Calculated properties

Task: estimate the r²SCAN result for tetragonal Fe1 Ni12 Si3 (P4/mmm).
Answer: volume per atom 11 Å^3/atom

Q: What does r2SCAN+rVV10 give for rhombohedral Bi3 Cs3 Pa1 Se8 (R-3m)?
A: The volume per atom is 35 Å^3/atom.

Q: What does r²SCAN give for monoclinic Au3 Ba3 Zn1 (C2/m)?
A: The volume per atom is 31 Å^3/atom.

Q: What does r²SCAN give for Mg14BiSb (P-6m2)?
A: The volume per atom is 23 Å^3/atom.

Task: estimate the r2SCAN+rVV10 result for monoclinic Cu1 Pd2 Sr6 (C2/m).
Answer: volume per atom 39 Å^3/atom

Task: estimate the r²SCAN result for orthorhombic Cu5 Mg1 Pd6 (Immm).
Answer: volume per atom 14 Å^3/atom

Q: What does r²SCAN give for cubic C3 Cs2 O9 Pb2 (I213)?
A: The volume per atom is 16 Å^3/atom.

Task: estimate the r2SCAN+rVV10 result for DyScSb (P4/nmm).
Answer: volume per atom 25 Å^3/atom